{"compound": "Sc₃Se", "space_group": "P1, No. 1", "system": "neutral Sc vacancy (V_Sc) (13-fold site), 32-atom cell, Sc-rich", "method": "DFT-HSE06", "remark": "doubtful: it includes the strain energy of another functional's geometry", "ΔEf [eV]": 1.08}
{"compound": "In₅Se₆", "space_group": "C2/m, No. 12", "system": "Cl on the Se site (Cl_Se) (site 2 of 2), 5.56% Cl", "method": "DFT-r2SCAN", "near-Fermi-level density of states (DOS, window half-width ≈ 0.4 eV) [states/eV per atom]": 0.196}
{"compound": "UCo5Si3", "space_group": "P4/mmm", "method": "SCAN+rVV10", "near-Fermi-level density of states (DOS, window half-width ≈ 0.4 eV) [states/eV per atom]": 0.941, "spin polarization ratio near the Fermi energy [%]": 65.95, "largest local spin magnetic moment μ_spin [μ_B]": 1.814}
{"compound": "CuAg₃Nb₄O₁₂", "space_group": "P1, No. 1", "method": "DFT-r2SCAN", "cell volume per atom [Å³/atom]": 11.9}
{"compound": "orthorhombic lanthanum titanium trioxide", "space_group": "Pnma, No. 62", "system": "P on the O site (P_O) (4-fold site), 1 in 24", "method": "DFT-PBEsol", "ΔE_sub [eV]": 5.27}
{"compound": "ZrNi3Ge2", "space_group": "P63/mmc", "system": "Ti substituting for Zr, 1 in 6", "method": "r2SCAN+SOC", "ΔE_sub [eV]": 0.97}
{"compound": "Y₂AgGe₂", "space_group": "P4/mbm, No. 127", "system": "neutral Ge-on-Ag antisite (Ge_Ag), 30-atom cell, from the pure elements", "method": "PET-OMat-S (machine-learned potential)", "ΔEf [eV]": -0.17}
{"compound": "In₂GaTe₃(100)", "space_group": "C2/m, No. 12", "system": "12.8 Å film", "method": "DFT (LDA)", "workfunction [eV]": 4.57}
{"compound": "Sc₃Te₄(110)", "space_group": "C2/m, No. 12", "system": "11.6 Å film", "method": "DFT (LDA)", "workfunction [eV]": 4.37}
{"compound": "MgScZnIn", "space_group": "F-43m", "system": "(110) surface, 7.2 Å film", "method": "DFT-PBEsol", "surface energy per unit area [J/m^2]": 1.00}
{"compound": "KRhTe₂", "space_group": "P3̄m1, No. 164", "system": "Ru on the Rh site (Ru_Rh), 1 in 9", "method": "DFT-PBEsol", "ΔE_sub [eV]": 1.16}
{"compound": "LaAt₃", "space_group": "Cmcm, No. 63", "system": "freestanding sheet, 1 layer", "method": "rVV10", "cleavage energy [J/m^2]": 0.32}
{"compound": "Zr4InGeN2", "space_group": "P-6m2", "system": "neutral N vacancy, 32-atom cell, from the pure elements", "method": "DFT-HSE06", "remark": "doubtful: it includes the strain energy of another functional's geometry", "ΔEf [eV]": 4.16}
{"compound": "HfV8W3", "space_group": "P3m1", "system": "neutral W vacancy (next to 3 Hf, 12 V and 1 W), 36-atom cell, from the pure elements", "method": "r2SCAN+rVV10", "ΔEf [eV]": 6.37}
{"compound": "YbCrO₃ (ytterbium chromite)", "space_group": "Pnma, No. 62", "system": "S on the O site (S_O) (5-fold site), 1 in 24", "method": "DFT-PBEsol", "remark": "4f levels left out; 4f moments left out", "total magnetic moment per cell [μ_B]": 24, "largest local spin magnetic moment μ_spin [μ_B]": 2.746}
{"compound": "Hg2ZnS3", "space_group": "Cmc21", "method": "r2SCAN+D3(BJ)+SOC", "harmonic average of the effective mass of holes over crystal directions [mₑ]": 0.243}
{"compound": "TiAuAl(112̄0)", "space_group": "P6̄m2, No. 187", "system": "4.3 Å film", "method": "PBEsol+DMFT", "maximum long-time d-shell magnetic moment in the paramagnetic phase [μ_B]": 0.563, "max. instantaneous d moment [μ_B]": 1.741, "quasiparticle mass enhancement 1/Z": 1.333}
{"compound": "AgAl₆(112̄0)", "space_group": "R3̄m, No. 166", "system": "7.2 Å film", "method": "r2SCAN+D3(BJ)-ATM", "near-Fermi-level density of states (DOS, window half-width ≈ 0.2 eV) [states/eV per atom]": 0.361}
{"compound": "Au₄Si(110)", "space_group": "C222₁, No. 20", "system": "14.0 Å film", "method": "r2SCAN+SOC", "remark": "doubtful: it includes the strain energy of another functional's geometry", "surface energy per unit area [J/m^2]": 0.91}
{"compound": "CaY₄Rh₅(110)", "space_group": "P4/mmm, No. 123", "system": "4.8 Å film", "method": "DFT-PBEsol", "near-Fermi-level density of states (DOS, window half-width ≈ 0.2 eV) [states/eV per atom]": 0.608}
{"compound": "TiAl₂(101̄0)", "space_group": "P6₃/mmc, No. 194", "system": "4.4 Å film", "method": "BEEF-vdW", "workfunction [eV]": 4.27}
{"compound": "Sn₂Ge₃Si₇", "space_group": "Cm, No. 8", "system": "Al on the Ge site (Al_Ge) (next to 2 Ge and 2 Si), 1 in 9", "method": "DFT-HSE06", "calculated largest energy gap near the Fermi level [eV]": 0.678, "calculated E_LUMO − E_HOMO [eV]": 0.000}
{"compound": "Mg4Zn4SeTe7", "space_group": "Pmm2", "method": "DFT-r2SCAN", "cell volume per atom [Å³/atom]": 30.3}
{"compound": "TiMoAl2", "space_group": "Imm2", "method": "HSE03", "avg. Fermi velocity vF [10⁵ m/s]": 3.352}